DFT results

Formula & Symmetry & System & Theory & E_surf [J m-2] \\
\hline
Ti2Ru & I4/mmm & (100) surface, 6.1 Å film & r2SCAN+rVV10 & 2.94 \\